DFT results

Formula & Symmetry & Case & Method & Computed band-gap energy [eV] & measured \\
\hline
A15 niobium-three-tin & Pm3̄n, No. 223 & +2.4% uniaxial strain parallel to [001] & r2SCAN meta-GGA & 0.0 & unstrained Nb3Sn (A15, Pm-3n): band gap = 0 eV (a metal, no gap) \\
InAlS2 & Cm & - & HSE06 hybrid DFT & 1.2 & - \\
Ti2NbNi3Cu3Al3 & Imm2 & - & vdW-DF-C09 & 0.0 & - \\
MnGeO₂ & Cmc2₁, No. 36 & - & MS0 & 1.1 & - \\
PrCuAl3 & I4mm & on the lattice of PrAgAl3 & DFT (PBEsol) & 0.0 & - \\
3R-copper aluminum dioxide & - & +3% uniaxial deformation along [11̄00], cell otherwise fixed & mBJ & 2.1 & - \\
MnAu4CuGa2 & P4/mmm & on the lattice of MnRh4CuGa2 & DFT-LDA & 0.0 & - \\
Al8Sb7As & Fmm2 & - & DFT (PBEsol) & 1.0 & - \\